According to r2SCAN, TiAs2 (space group C2/m) has a mean interband ε2 from 800 to 2500 nm of 37.
At the r2SCAN level, CaMg14Ga (space group Amm2) shows an electrons per atom (filled shells, Ga 4s) of 1.8, a band centre from the Fermi level (filled shells, Ga 4s) of -5.92 eV, an electrons per atom (filled shells, Ga 4p) of 3.6 and a band centre from the Fermi level (filled shells, Ga 4p) of -2.18 eV.
According to r2SCAN, BaCa2PdO5 (space group Immm) has a reflectance (450 nm) of 21 %, a reflectance (550 nm) of 15 %, a reflectance (633 nm) of 19 % and a reflectance (650 nm) of 21 %.
According to r2SCAN+rVV10, AgMnTe2 (space group Ibam) has a states at the Fermi level per eV per atom of its element (Ag 4d) of 0.072, a states at the Fermi level per eV per atom of its element (Mn 3d) of 0.14, a states at the Fermi level per eV per atom of its element (Te 5s) of 0.003 and a states at the Fermi level per eV per atom of its element (Te 5p) of 0.45.
At the r2SCAN level, Rh3PtSn2 (space group Pmc21) shows a width of hyperbolic range of 0.00 eV and a mean interband ε2 from 800 to 2500 nm of 43.
According to r2SCAN+rVV10, LaZrSb (space group I4/mmm) has a largest spin moment within a sphere of 0.21 μB.
According to r2SCAN, La2Zn2SbAsO2 (space group P4mm) has a hole mass (in the ab plane) of 0.26 m_e and a hole mass (along c) of 2.1 m_e.
At the r2SCAN level, SrMgAmRuO6 (space group Pc) shows a formation energy of -2.54 eV/atom.
At the r2SCAN level, CaLa2YCo (space group P4/mmm) shows a formation energy of 0.03 eV/atom.
At the r2SCAN+rVV10 level, Ra2SnTe2S2 (space group P21/m) shows a mean Bader charge (Ra) of 1.51 e, a mean Bader charge (Sn) of 1.11 e, a mean Bader charge (Te) of -0.90 e and a mean Bader charge (S) of -1.17 e.
At the r2SCAN level, ScFeRh4Al2 (space group P4/mmm) shows a field gradient Vzz (Rh) of 2.44 ×10²¹ V/m² and a field gradient's asymmetry (Rh) of 0.36.
At the r2SCAN level, Nb4CTe5 (space group C2/m) shows a mean Bader basin volume (Nb) of 14.6 Å³, a mean Bader basin volume (C) of 12.4 Å³ and a mean Bader basin volume (Te) of 32.1 Å³.
At the r2SCAN level, CaCu3Si2 (space group C2/m) shows a states at the Fermi level per eV per atom of its element (Ca 3d) of 0.40, a states at the Fermi level per eV per atom of its element (Cu 3d) of 0.16 and a states at the Fermi level per eV per atom of its element (Si 3p) of 0.61.
According to r2SCAN, CaNbGe (space group P4/nmm) has a mean Bader charge (Ca) of 1.34 e, a mean Bader charge (Nb) of 0.44 e and a mean Bader charge (Ge) of -1.78 e.
According to r2SCAN+rVV10, Cs2LiAmAt6 (space group Fm-3m) has an electrons per atom (filled shells, Cs 5p) of 6.0, a band centre from the valence band top (filled shells, Cs 5p) of -8.19 eV, an electrons per atom (filled shells, Am 6d) of 2.0, a band centre from the valence band top (filled shells, Am 6d) of -3.41 eV, an electrons per atom (filled shells, Am 5f) of 6.4 and a band centre from the valence band top (filled shells, Am 5f) of -0.95 eV.
According to r2SCAN, VNiAl (space group Cmcm) has a formation energy of -0.45 eV/atom.
According to r2SCAN+U, Na3In3CrO8 (space group R-3m) has an electrons per atom (filled shells, In 5s) of 0.6, a band centre from the valence band top (filled shells, In 5s) of -4.80 eV, an electrons per atom (filled shells, In 5p) of 0.7, a band centre from the valence band top (filled shells, In 5p) of -3.21 eV, an electrons per atom (filled shells, Cr 3d) of 3.9 and a band centre from the valence band top (filled shells, Cr 3d) of -2.58 eV.
According to r2SCAN+U+rVV10, Cs2RbVBr6 (space group Fm-3m) has an electron effective mass of 15.00 m_e.
According to r2SCAN, NaP7 (space group I41/acd) has a nearest neighbours (P–P) of 2.20 Å and a nearest neighbours (Na–P) of 2.98 Å.
According to r2SCAN, ZrSb2 (space group I4/mcm) has a quadrupole coupling size (Sb) of 257 MHz and a highest NQR line (Sb) of 70.0 MHz.
At the r2SCAN level, HfCrCo4 (space group F-43m) shows an interband ε2 (0.5 eV) of 58, an interband ε2 (0.75 eV) of 46, an interband ε2 (1 eV) of 45, an interband ε2 (1.25 eV) of 56, an interband ε2 (1.5 eV) of 34 and an interband ε2 (2 eV) of 26.
At the r2SCAN level, Sr2IrB10 (space group Pbam) shows a states at the Fermi level per eV per atom of its element (Sr 4d) of 0.10, a states at the Fermi level per eV per atom of its element (Ir 5d) of 0.44 and a states at the Fermi level per eV per atom of its element (B 2p) of 0.17.
According to r2SCAN+rVV10, C29H29NO8S2 (space group P1) has an elastic constant (C11) of 20.7 GPa, an elastic constant (C12) of 7.3 GPa, an elastic constant (C13) of 8.0 GPa, an elastic constant (C22) of 21.3 GPa, an elastic constant (C23) of 9.6 GPa and an elastic constant (C33) of 17.8 GPa.
According to r2SCAN+rVV10, WTe2 (space group C2/m) has a states at the Fermi level of 0.15 per eV per atom.
According to r2SCAN+rVV10 shifted to the HSE06 gap, Na2LiTlCl4 (space group Cmcm) has a refractive index at long wavelengths of 1.75, an electronic permittivity of 3.08, a refractive index at 589 nm of 1.79, a birefringence at long wavelengths of 0.019, a birefringence at 589 nm of 0.020 and a Abbe number of 31.
According to r2SCAN, K4IO6 (space group R-3c) has an electrons per atom (filled shells, K 3p) of 6.0, a band centre from the Fermi level (filled shells, K 3p) of -11.97 eV, an electrons per atom (filled shells, I 5p) of 1.4, a band centre from the Fermi level (filled shells, I 5p) of -5.48 eV, an electrons per atom (filled shells, O 2p) of 5.0 and a band centre from the Fermi level (filled shells, O 2p) of -1.86 eV.
According to r2SCAN, W2O3(PO4)2 (space group Pnma) has an electron mass (along b) of 1.4 m_e, an electron mass (along a) of 5.2 m_e and an electron mass (along c) of 8.6 m_e.
According to r2SCAN, AcCu2Al (space group R-3m) has a nearest neighbours (Cu–Al) of 2.51 Å and a nearest neighbours (Ac–Cu) of 3.08 Å.
At the r2SCAN level, YPd14Sb (space group P4/mmm) shows an interband ε2 (0.5 eV) of 115, an interband ε2 (0.75 eV) of 71, an interband ε2 (1 eV) of 47, an interband ε2 (1.25 eV) of 35, an interband ε2 (1.5 eV) of 25 and an interband ε2 (2 eV) of 18.
According to r2SCAN, Y4AsPS2 (space group P2/m) has a unscreened plasma energy of free electrons of 4.88 eV, a least unscreened plasma energy over polarisations of 4.82 eV, a lowest plasmon of 1.80 eV, a width of clear window above plasmon of 0.32 eV, a sunlight absorbed by an opaque piece of 48 % and a daylight through a 10 nm film of 80 %.
At the r2SCAN level, YAuGa (space group P-6m2) shows a nearest neighbours (Au–Ga) of 2.61 Å, a nearest neighbours (Y–Ga) of 3.02 Å and a nearest neighbours (Y–Au) of 3.11 Å.
According to r2SCAN, InRh3Te5 (space group P2/m) has a resistivity times mean free path along worst axis of 87.2 ×10⁻¹⁶ Ω m².